Computed values

According to RPBE ΔSCF on r²SCAN+rVV10 geometries, a surface Cu atom (bonded to 9 Cu, and to N of the adsorbate; 0.1 Å above the adsorbate-free surface's top heavy atom; one of 2 alike) beside the adsorbed product of the step NH3 → NH2* + H* (NH3 dissociates at a bond to H) on clean Cu(111) surface (surface concentration Γ = 1.14 nm⁻²) (remark: the product may have lower forms) has an E_B(Cu 2p3/2) (E_F = 0, calibrated to one experimental line) of 932.51 eV and a Cu 2p3/2 CLS relative to the substrate component of -0.30 eV.
At the RPBE ΔSCF on r²SCAN+rVV10 geometries level, a Cu atom (in C5H7CuO2; bonded to 2 O, and to 3 Rh of the surface) of the adsorbed product of the step Cu(acac)2 → Cu(acac)* + acac* on clean Rh(111) surface (surface concentration Γ = 1.01 nm⁻²) (remark: its lab check passed, but had no case like this; its calibration, in a metal, may not carry over; the product may have lower forms; less sure for a transition metal in a compound) shows an E_B(Cu 2p3/2) (E_F = 0, calibrated to one experimental line) of 931.57 eV.
At the r²SCAN ΔSCF on r²SCAN+rVV10 geometries level, a surface Cu atom (bonded to O, and to O of the adsorbate; 0.6 Å below the adsorbate-free surface's top heavy atom) beside intact adsorbed acetylacetone (enol) on bare Cu2O(111) surface (surface concentration Γ = 0.81 nm⁻²) (remark: its lab check passed, but had no case like this; another termination may be more stable; the surface is metastable, as it has a lower form; includes a rearrangement of the slab; its calibration, in a metal, may not carry over; less sure for a transition metal in a compound) shows a BE(Cu 2p3/2) relative to E_vac of the surface prior to adsorption (single-line experimental calibration) of 937.68 eV.